Ta2W2SSe7 in P3m1, neutral S interstitial, 36-atom cell; HSE06+D3(BJ); density of states N(E) averaged over approximately E_F ± 0.4 eV: 0.309 states/eV per atom
Ca₄Bi₂Sb in I-42d; vdW-DF-cx; density of states N(E) averaged over approximately E_F ± 0.4 eV: 0.613 states/eV per atom
Mg2YSnN in P4/mmm, neutral Sn-on-Mg antisite, 30-atom cell, from the pure elements; DFT-LDA (remark: doubtful: it includes the strain energy of another functional's geometry); formation energy: 1.99 eV
Ag₄TeO₄S in P2₁3, arsenic at the oxygen position (site 2 of 2), 1/16 substitution; DFT (r2SCAN); ΔE_sub: 3.71 eV